Calculations on HgZn2CdSSe3 [Cm, #8] (-1.5% biaxial strain parallel to (001)) with HSE06 yield a calculated direct gap E_g,dir of 1.294 eV, a total energy per atom referenced to zero strain of 2.788 meV/atom and a ⟨σ_∥⟩ (tension positive) of -1.196 GPa.